Calculated properties

Compound; Space group; Case; Theory; Remark; Result
Mn1 N3 Sr3; P6₃/m; (0001) slab, 7.8-Å-thick slab; r2SCAN meta-GGA; doubtful; surface energy σ 0.70 J m-2
ordered Sn₀.₄Si₀.₂Ge₀.₄; P1; v_Si[0] center (next to 3 Ge and 1 Sn), 30 atoms/cell; DFT-LDA; -; density of states within about 0.4 eV of the Fermi energy 0.182 states/eV per atom
Pt5 Rh2; C2/m; (001) slab, 12.2-Å-thick slab; vdW-DF3-opt2; -; density of states within about 0.2 eV of the Fermi energy 1.876 states/eV per atom
Cd1 Mn1 Pd1 Ti1; Pmmm; -; r2SCAN-L; doubtful; total magnetic moment per atom 0.31 Bohr magnetons per atom